Calculated properties

formula  space group  case  functional  remark  result
Si-centred dangling bond with mixed Si₂Ge back-bonding in HfO₂/SiO₂/Si₀.₅Ge₀.₅(001) strained to Si  -  0.5 Å into the Si0.5Ge0.5 from interface 1, the upper (001) face of Si0.5Ge0.5 against SiO2, total charge 0, reaction: Si-H → bare Si + H in a nearby bond  RPBE  one path at one site in one model; the same calculation in HSE06 missed its lab check  forward barrier height 2.29 eV
PtAl₂ (platinum dialuminide)  Fm3̄m  vacancy-assisted Ti migration, substitutional on the Al site, paired with V_Al  r²SCAN  -  Bader charge of Ti in the lowest-energy configuration 1.54 e; μ(Ti) in the lowest-energy state 0 μB; relaxation volume in the lowest-energy state -3.3 Å³; minimum Ti-Pt distance in the ground state 2.50 Å; minimum Ti-Al distance in the ground state 2.96 Å
CH₃CH₂OH* → CH₃CH₂O* + H* on Ir(111) at an hfac precoverage of 1.9 nm⁻²  -  1.61 nm² cell, hfac: hexafluoroacetylacetonate  RPBE//rev-vdW-DF2  any barrier to entering the layer is left out  energy of the activated complex relative to the reactant in the gas phase 1.08 eV
Rh(111) (clean)  -  band of the antisymmetric deformation of CH3 bonded to O (2 modes per cell) at the reacting site before the step OMe* + H* → MeOH (earlier: MeOH dissociates at a bond to H), cell area 1.0 nm²  r²SCAN+rVV10  such values missed their lab check in r2SCAN+rVV10  intensity-weighted centroid of the harmonic frequencies 1463 cm-1; ω_harm (D in place of H) 1057 cm-1
hydroxylated wurtzite ZnO(0001), with 5.6 bridging OH per nm²  -  reaction O-H* + InCl3 → O-InCl2* + HCl (first ligand exchange), 1.08 nm² supercell  HSE06-D3(BJ)//r²SCAN+rVV10  the polar slab has an unscreened field  calculated thin-slab Eg including surface states prior to reaction 2.82 eV; slab HOMO energy vs. vacuum before reaction -4.97 eV; energy of the slab's lowest unoccupied state relative to the vacuum level before reaction -2.15 eV; calculated band gap of the thin slab after the reaction step (surface states included, any gas-phase product removed) 2.87 eV; post-reaction HOMO level of the slab relative to E_vac (any gaseous by-product removed) -6.67 eV; lowest unoccupied energy level of the product slab with respect to vacuum, without any gaseous by-product -3.80 eV
rutile germanium dioxide  -  Cr_Ge, net magnetization 2 μB (q = 0), 3 μB (q = -1)  HISS  -  mass-weighted lattice relaxation ΔQ between the 0 and -1 charge states 0.94 amu^½ Å; max. atomic displacement, 0/-1 0.08 Å
a-InGaZnO₄ obtained at a quenching rate of 270 K ps⁻¹  -  O atom (of a hydroxyl; neighbours Zn at 1.94 Å (which has 4 O), Zn at 2.03 Å (4 O), In at 2.49 Å (4 O); H at 0.979 Å; 0.98 Å from the defect) at interstitial H (charge -1; as a hydroxyl; nearest metals Zn at 2.3 Å, Zn at 2.4 Å, In at 3.0 Å, Ga at 3.0 Å and In at 3.0 Å)  HSE06 ΔSCF on r²SCAN geometries  a learned potential made the glass; metals trap two of the electrons, and in HSE06 such forms are almost never as stable as charge +1; without the cell's charged background, about 0.2 eV higher per unit of positive charge  ΔBE(O 1s) relative to the O mean in the defect-free film 1.52 eV
dissociation of adsorbed SiH₃N(CH₃)₂ into adsorbed SiH₂N(CH₃)₂ and H on Br-covered, Si-terminated tetragonal MoSi₂(112) (6.5 Br nm⁻²)  -  surface cell area 1.24 nm²  harmonic transition-state theory on rev-vdW-DF2  this method missed its lab check on clean surfaces' barriers; the layer has a lower arrangement that the search missed; the surface itself rearranges; may be too fast, as any rise to the separated fragments isn't counted  base-10 logarithm of the reaction probability per incident gas molecule at 300 °C, if not blocked by the layer -10.2
non-crystalline In–Ga–Zn oxide with [In]:[Ga]:[Zn] = 2:1:3  -  Zn atom (bonded to 4 O at 1.95 to 2.05 Å), sample 3, generated by quenching, no defect introduced  HSE06 on r²SCAN geometries  such values missed their lab check; a learned potential made the glass  ⁶⁷Zn quadrupole coupling C_Q (eQV_zz/h) -18.2 MHz
Zr dissolved interstitially in a-SiCN:H with 39% H  -  cell average, taking the minimum-energy configuration from each cell  PBEsol on r²SCAN geometries  not checked against measurements; the glass is a bond-switching model; this method may prefer other sites  (2+/1+) defect level above the top of the valence band 0.67 eV; (1+/0) defect level above the top of the valence band 1.08 eV
near-interface O vacancy with added SH, for a-Al₂O₃ on a-InGaZnO₄  -  a-InGaZnO₄ side of interface 1, d = 0.2 Å  HISS  one site in one model; a lower structure may be missing; the passivant doesn't stay bonded at the defect; an unsure charge correction; not checked against measurements  passivation reaction energy (negative if exothermic) exchanging atoms with orthorhombic S8 and H2 molecules (Fermi level at mid-gap of amorphous InGaZnO4) -2.48 eV; passivation energy relative to H₂S less 1/2 H₂, EF at midgap of amorphous InGaZnO₄ (negative if exothermic) -1.99 eV
interstitial hydrogen in amorphous indium tin zinc oxide (In:Sn:Zn = 1:1:1)  -  -  HSE06 (relaxed in HSE06)  a learned potential made the glass; not checked against measurements  standard deviation over sites of the lowest single-hop barrier for proton transfer to another O, charge +1 0.26 eV
zinc-blende Si₀.₅Ge₀.₅  -  V_Si–Sn_Ge, an ordered alloy, charge 0, spin 1, about C3v symmetry, nucleus: Ge with 4 Si at 2.39 to 2.41 Å, 4.01 Å from the atom with the most spin, mean of 6 alike  HSE06  the ground state is unsure; probably depends on the cell's size; the isotropic part lacks core polarization  ⁷³Ge isotropic HF parameter a -2.40 MHz; anisotropic ⁷³Ge hyperfine coupling constant b (A∥ = a + 2b) -0.94 MHz
low-cristobalite SiO₂(101) carrying 4.9 single (Q³) SiOH groups per 100 Å²  -  reaction O-WF5* + AcOH → O-WF4(OAc)* + HF (co-reactant's ligand exchange; following O-H* + WF6 → O-WF5* + HF; the grafted W is bonded to one O of the surface), 1.63 nm² supercell  rev-vdW-DF2//r²SCAN+rVV10  r2SCAN+rVV10 missed its lab check on barriers; a lower path may exist  reaction barrier with respect to the adsorbed initial state 1.08 eV; saddle-point energy relative to the reactant asymptote 0.18 eV; activation barrier for the reverse reaction, starting from the adsorbed products 0.47 eV; overall barrier for reaction and desorption, taken as the largest uphill energy difference from any earlier to any later state 1.10 eV
the gas-phase dissociation SePhCl⁻ → SeCl + Ph⁻  -  -  ωB97M-V//ωB97X-D3(BJ)  not checked against measurements  ΔE_diss(0 K) 3.67 eV
C on Ga's site with added H near the interface of Al2O3 on GaN(0001)  -  distance from interface 1 3.3 Å, within GaN, (0001) Ga-face in contact with Al₂O₃  HISS  one site in one model; a metastable level in HSE06; the passivant doesn't stay bonded at the defect; the same calculation in HSE06 missed its lab check  defect transition level (+2/+1) above EV of GaN 2.69 eV; defect transition level (+1/0) above EV of GaN 2.63 eV